Computed values

r²SCAN shifted to the HSE06 gap gives AgSn2(PO4)3 (R-3c) a n(0) of 1.64, an optical permittivity ε_opt of 2.68, a real part of the complex refractive index at 589 nm of 1.65, a long-wavelength Δn of 0.018, a birefringence Δn at 589 nm of 0.019 and a reciprocal dispersive power of 65.

r²SCAN shifted to the HSE06 gap + spin-orbit coupling gives trigonal Bi2 Pb2 S5 (P-3m1) a n(0) of 4.03, an optical permittivity ε_opt of 16.3, a real part of the complex refractive index at 589 nm of 4.85, a long-wavelength Δn of 0.215, a birefringence Δn at 589 nm of 0.168 and a direct optical absorption onset E_onset at 1 μm⁻¹ of 0.79 eV.

r²SCAN+U+rVV10 shifted to the HSE06 gap gives orthorhombic Cl6 Cs2 Ga1 Ti1 (Immm) a n(0) of 1.89, an optical permittivity ε_opt of 3.56, a real part of the complex refractive index at 589 nm of 1.96, a reciprocal dispersive power of 15, a direct optical absorption onset E_onset at 1 μm⁻¹ of 2.92 eV and a computed optical absorption onset relative to E_g of 0.14 eV.

r²SCAN+rVV10 shifted to the HSE06 gap gives triclinic C24H26N4Ni2O16 (P-1) a n(0) of 1.75, an optical permittivity ε_opt of 3.05, a real part of the complex refractive index at 589 nm of 1.79, a long-wavelength Δn of 0.316, a birefringence Δn at 589 nm of 0.367 and a reciprocal dispersive power of 21.

r²SCAN shifted to the HSE06 gap gives monoclinic Ag3 O6 Ru1 Sr2 (C2/m) a n(0) of 2.34, an optical permittivity ε_opt of 5.50, a real part of the complex refractive index at 589 nm of 2.63, a long-wavelength Δn of 0.163, a birefringence Δn at 589 nm of 0.297 and a direct optical absorption onset E_onset at 1 μm⁻¹ of 2.36 eV.

r²SCAN shifted to the HSE06 gap + spin-orbit coupling predicts that rhombohedral Bi2 Pb4 S7 (R-3m) has a n(0) of 4.20, an optical permittivity ε_opt of 17.6, a real part of the complex refractive index at 589 nm of 4.50, a long-wavelength Δn of 0.197, a birefringence Δn at 589 nm of 0.121 and a direct optical absorption onset E_onset at 1 μm⁻¹ of 0.54 eV.

r²SCAN shifted to the HSE06 gap predicts that monoclinic O5 Se1 W1 (Cc) has a n(0) of 2.12, an optical permittivity ε_opt of 4.50, a real part of the complex refractive index at 589 nm of 2.20, a long-wavelength Δn of 0.190, a birefringence Δn at 589 nm of 0.218 and a reciprocal dispersive power of 20.

r²SCAN+rVV10 shifted to the HSE06 gap predicts that monoclinic C6H3KN2O4 (Cc) has a n(0) of 1.70, an optical permittivity ε_opt of 2.88, a real part of the complex refractive index at 589 nm of 1.73, a long-wavelength Δn of 0.361, a birefringence Δn at 589 nm of 0.395 and a reciprocal dispersive power of 30.